tetragonal CrBaSb (P4/nmm, tetragonal)
functional: r2SCAN+rVV10
net spin moment: 0.00 Bohr magnetons per atom

monoclinic Mn2CaO4 (P2_1/m, monoclinic)
functional: r2SCAN+U+rVV10
net spin moment: 0.00 Bohr magnetons per atom

triclinic NiPbF8 (P-1, triclinic)
functional: GGA-PBE
net spin moment: 0.00 Bohr magnetons per atom

monoclinic PbCoTe2O6 (P2_1, monoclinic)
functional: r2SCAN+U
net spin moment: 0.00 Bohr magnetons per atom